Computed values

r²SCAN run on (112̄0) La₄Te₃S surface [#166], film 8.7 angstroms in thickness finished: γ_surf = 0.80 J/m2
PBEsol run on Li4IrO5 [I4/m], (100) surface, 9.9 Å film finished: density of states N(E) averaged over approximately E_F ± 0.2 eV = 0.611 states/eV per atom
PET-MAD-S 1.6 (machine-learned potential) run on HfNb3V2N6 [P3m1], neutral N vacancy (site 1 of 6), 48-atom cell, from the pure elements finished: formation energy = 1.83 eV
LAK run on La₂BiO₂ [#139], neutral V_Bi center, simulation box of 25 atoms finished: density of states N(E) averaged over approximately E_F ± 0.4 eV = 0.216 states/eV per atom
r²SCAN run on Ta₄CuGa [#124], neutral Cu_Ga center, vs. pure elements, 24 atoms/cell finished: formation energy = 0.93 eV
PBEsol run on Ti4CuAg5 [Amm2] (remark: doubtful: the cell and its end members may not have kept one structure) finished: energy of mixing ΔE_mix (reference states: Ti₂Cu₃ and Ti₂Ag₃, both in space group I4/mmm) = 30.01 meV/atom
r²SCAN run on Sc2S3 [Fddd], Pt substituting for Sc (site 1 of 2), 1 in 16 finished: substitution energy = 5.75 eV
PBEsol run on (112̄0) TiNb₃CN₃ surface [#160], film 4.6 angstroms in thickness finished: density of states N(E) averaged over approximately E_F ± 0.2 eV = 0.599 states/eV per atom
PET-OMat-S (machine-learned potential) run on (112̄0) Sc₄Ir₃Ag surface [#166], film 6.8 angstroms in thickness finished: γ_surf = 1.38 J/m2
r²SCAN run on Mg2Y2Cu [Ibam], (100) surface, 12.7 Å film finished: E_vac − E_F = 2.85 eV
HSE06+D3(BJ) run on NbOBrI2 [C2] finished: theoretical width of the largest electronic gap close to E_F = 1.837 eV, theoretical occupied-unoccupied gap = 1.837 eV
SevenNet-l3i5 (machine-learned potential) run on Al₂TaNbO₈ [#8] finished: enthalpy of formation = -2.85 eV/atom
r²SCAN run on VCo₃Ga₂ [#123] finished: enthalpy of formation = -0.14 eV/atom
PBEsol run on Co₃PtNi₂Cu₂Al₈ [#107] finished: enthalpy of formation = -0.56 eV/atom
PBEsol run on Mg₂Ni₄C [#141] finished: density of states N(E) averaged over approximately E_F ± 0.4 eV = 0.526 states/eV per atom
SCAN run on NaLi₃Mn₂Br₄Cl₄ [#6] finished: total magnetic moment per atom = 0.71 μB/atom